First-principles data

| Crystal | Space group | Method | Result |
|---|---|---|---|
| CsCoVF6 | P-1 | r2SCAN+U | volume 15.9 Å³/atom |
| La2FeZnC | P4/mmm | r²SCAN | width of hyperbolic range 0.00 eV; mean interband ε2 from 800 to 2500 nm 38 |
| Ni5SbAs | P4/mmm | r²SCAN | width of hyperbolic range 0.00 eV; mean interband ε2 from 800 to 2500 nm 30 |
| Gd3ScO6 | Cmc21 | r²SCAN | net magnetic moment 0.00 μB/atom |